DFT results

Calculations on substitutional Cr on the Zr site at a prismatic ⟨a⟩ edge dislocation in Zr in P6₃/mmc (b = 1/3⟨11-20⟩, line direction [0001], slip plane (11̄00), one defect per 10.2 Å of dislocation line) with GGA-PBEsol yield a distance from Cr to its nearest atom (at the core) of 2.53 Å, a Löwdin charge of Cr (at the core) of 0.26 e, a distance of its best site from the core's centre of 1.8 Å and an excess Voronoi volume of its best site in the clean core of -4.2 %.
With HSE, we obtain for the Ca_Ga–Fe_Ga pair in monoclinic Ga₂O₃ (charge -1, spin 5/2, on the Ga site with 6 O at a mean 2.00 Å and the Ga site with 6 O at a mean 2.00 Å, about C1 symmetry, nucleus: Fe with 6 O at 1.88 to 2.13 Å, part of the defect and with the most spin) (remark: transition-metal guests' couplings missed their lab check; the orbital term is left out, and may be large) a principal ⁵⁷Fe hyperfine value (smallest in size) of -20.6 MHz, a principal ⁵⁷Fe hyperfine value (middle in size) of -20.8 MHz, a principal ⁵⁷Fe hyperfine value (largest in size) of -20.9 MHz and a core-polarization part of the isotropic ⁵⁷Fe hyperfine coupling of -29.8 MHz.
Calculations on the etch step (*Ge)2GeBr2 + HF(g) → (*Ge)GeBr2F + *GeH (HF breaking the Ge-Ge back bond; once the site has reacted with 1 Br2) on Ge(111) with one Br on each top Ge atom (in-plane supercell area: 1.25 nm2) with r²SCAN+rVV10 (remark: this method missed its lab check on barriers; a barrierless path may exist; a higher saddle may lie on the way; an adsorbed atom starts beneath the surface; includes the strain of a crowded layer; other bonds change too; the path was followed in a higher electronic state; the saddle covers only a later part of the step) yield an activation barrier (from the start of the path) of 1.14 eV and a transition-state energy (relative to the separated reactants) of -0.78 eV.
Calculations on a Zr_B center in cubic BN (charge state q = 0, spin S = 1/2) with HSE06 (partly with r²SCAN force constants) + T-matrix and Boltzmann transport (remark: the same calculation in r2SCAN missed its lab check; leaves out scattering by the defect's spin or reorientation; from a small supercell, whose images affect the defect strongly; the force constants are rough) yield a threshold defect concentration (lowering the lattice thermal conductivity at 300 K by 10%) of 2.1e+18 cm⁻³ and a threshold defect concentration (lowering the lattice thermal conductivity at 300 K by 50%) of 3.4e+19 cm⁻³.
Calculations on a 3-atom Mn cluster on bare ZrN(100) (lowest form found, unreacted with the surface) with RPBE (remark: the same calculation in r2SCAN+rVV10 missed its lab check; the program warned about an electronic state) yield a binding energy per atom against isolated adatoms (positive if bound) of 0.46 eV, an energy to detach one atom as an isolated adatom of 0.73 eV and a binding energy per atom against free atoms (positive if bound) of 1.93 eV.
With r²SCAN+rVV10, we obtain for the short-circuited W(110)/Pca2_1-Hf₀.₅Zr₀.₅O₂(001)/W(110) heterostructure (8-cation-layer ordered-alloy film, bcc-W electrodes strained to the film lattice, monodomain, sharp interfaces, P relative to cubic fluorite, topmost cation layer fully substituted with Sc, 1/2 O vacancies at the top interface per cation in that layer, P pointing away from the top electrode) (remark: the same calculation in HSE06 missed its lab check) an electron barrier (interface that the polarization points away from) of 2.40 eV, an electron barrier (interface that the polarization points toward) of 2.03 eV, a hole barrier (interface that the polarization points away from) of 2.22 eV and a hole barrier (interface that the polarization points toward) of 2.58 eV.
With rev-vdW-DF2, we obtain for solid Nb2Sr(dmae)2(C2H6O)2(OEt)10 (C2H6O has SMILES CCO) (molecular crystal, space group Pbcn, 4 formula units per primitive cell, an ordered model of a disordered crystal) a shortest intermolecular C-C contact of 3.63 Å.
Calculations on the Si-N cleavage reaction in silicon nitride wet etching by aqueous H₂F₃⁻ (model cluster Si(NH₂)F₂-N(SiH₃)₂) (1 M etchant, 3 more waters treated explicitly, associative channel) with ωB97M-V/C-PCM//B3LYP-D4 (remark: this method missed its lab check) yield a Gibbs energy of the reactant complex relative to the separated reactants (25 °C) of 37.0 kJ/mol, a Gibbs energy of the first transition state relative to the separated reactants (Si-F forms and H transfer, 25 °C) of 41.6 kJ/mol, a Gibbs energy of the first intermediate relative to the separated reactants (adduct, 25 °C) of 4.8 kJ/mol, a Gibbs energy of the second intermediate relative to the separated reactants (adduct, 25 °C) of -23.4 kJ/mol, a Gibbs energy of the third transition state relative to the separated reactants (Si-F forms and H transfer, 25 °C) of -10.4 kJ/mol and a Gibbs energy of the third intermediate relative to the separated reactants (adduct, 25 °C) of -62.5 kJ/mol.
With r²SCAN, we obtain for an O atom (bonded to 1 In and 2 Ga; 3.01 Å from the defect) at interstitial H (charge +1; as a hydroxyl; nearest metals Ga at 2.4 Å, In at 2.6 Å, In at 2.7 Å, In at 3.0 Å and Ga at 3.1 Å) in amorphous In-Ga oxide (In:Ga = 1:2) (remark: not checked against measurements; a learned potential made the glass; without the cell's charged background, about 0.2 eV higher per unit of positive charge; with the core hole its sign may differ) an initial-state O 1s binding-energy shift (relative to its element's mean in the defect-free film) of 0.22 eV and an initial-state O 1s binding-energy shift (relative to the same atom without the defect) of 0.06 eV.
Calculations on the gas-phase reaction Ru(Me-amd)2(CO)2 → Ru(Me-amd)(CO)2 + Me-amd (Me-amd: N,N'-dimethylacetamidinato) with a collision-limit estimate on PBE0-D3(BJ) (remark: not checked against measurements) yield a log10 of an upper bound on the high-pressure rate constant in s⁻¹ (400 °C) of -0.9.
With r²SCAN-D4/SMD//B3LYP-D4, we obtain for the aqueous cleavage of the Si-O bond of SiF-O at a corner of the prism Si6O9, on the edge between its two triangles, whose other corners bear H (a cluster model of SiO2) by HF2⁻ (1 M etchant, 3 more waters treated explicitly, associative channel) (remark: this method missed its lab check) a Gibbs energy of the fourth transition state relative to the separated reactants (Si-O breaks, 25 °C) of -1.2 kJ/mol and a Gibbs energy of the product complex relative to the separated reactants (25 °C) of -29.6 kJ/mol.
Calculations on CH₂CHCH₂* on Al-terminated NiAl(100) with rev-vdW-DF2 yield a shortest bond from adsorbate C to surface Al of 2.03 Å, a longest C-H bond length within the adsorbate of 1.11 Å and a C-C bond length within the adsorbate of 1.54 Å.